First-principles data

Y2O2(SO4) in No. 15 by DFT-HSE06 → high-frequency dielectric constant 3.37, RI 1.84, linear birefringence 0.073, below-gap reflectance 0.087, electronic contribution to the polarizability 11.2 Å³ per formula unit
Ag2MoO4 in Fd-3m by DFT-HSE06 → high-frequency dielectric constant 4.31, RI 2.08, linear birefringence 0.000, below-gap reflectance 0.122, electronic contribution to the polarizability 12.6 Å³ per formula unit